First-principles data

crystal & case & functional & remark & differential reaction energy per molecule between coverages of 0 and 0.7 nm⁻² [eV] & differential reaction energy per molecule between coverages of 0.7 and 1.3 nm⁻² [eV] & differential reaction energy per molecule between coverages of 1.3 and 2 nm⁻² [eV] \\
\hline
clean (111) surface of copper & inhibitor layer of hexamethyldisilazane (bound by SiMe3(NHSiMe3) → Si2C6H18N* + ½ H2), 1.48 nm² supercell & RPBE//r2SCAN+rVV10 & r2SCAN+rVV10 missed its lab check on layers' densities and losses; this layer may not form & 1.96 & 1.56 & 2.41 \\